First-principles data

| formula | symmetry | method | result |
|---|---|---|---|
| Nb<sub>3</sub>VTe<sub>8</sub> | P-6m2, hexagonal | r2SCAN+rVV10 | saturation magnetization 0.13 T; degree of spin polarisation at the Fermi energy -16 % |
| V<sub>2</sub>FePd<sub>8</sub> | C2/m, monoclinic | r²SCAN | saturation magnetization 0.009 T; degree of spin polarisation at the Fermi energy -50 % |
| KScCrCl6 | C2/c | r2SCAN+U+rVV10 | saturation magnetization 0.19 T |
| MgNiPt2 | I4/mmm | r²SCAN | saturation magnetization 0.28 T; degree of spin polarisation at the Fermi energy -57 % |